DFT results

BiSbTe3 [P2/m, monoclinic]; PBE+D3(BJ); mean distance from Bi to its 6 nearest neighbours: 3.141 Å
Ag6Pb6Au2BiSb [Amm2, orthorhombic]; PBEsol; mean distance from Bi to its 6 nearest neighbours: 3.243 Å